DFT results

r2SCAN+rVV10 with HSE06 band edges predicts that the point defect F$_\text{i}$ in zinc-blende indium(III) phosphide (F-43m) (with the pure elements as reservoirs) (remark: a lower state may be missing; not checked against measurements) has a defect formation energy with E$_F$ halfway between the VBM and CBM of -2.60 eV and a stable charge state q at midgap E$_F$ of -1 e.
ωB97M-V/SMD//B3LYP-D4 predicts that the aqueous cleavage of the Ge-Si bond of GeHF2-SiH3 (a cluster model of SiGe) by HF (3 further explicit waters, etchant at 1 mol/L, direct path with no adduct) (remark: this method missed its lab check; the change with temperature is unreliable; ωB97M-V's barriers for Ge and SiGe are far above those from measured etch rates) has a ΔG‡ at 80 °C (maximum rise in G from the reactants or any prior minimum) of 194.9 kJ/mol and a base-10 logarithm of the per-bond Eyring rate in s⁻¹ at 80 °C and an etchant concentration of 1 mol L⁻¹ of -16.0.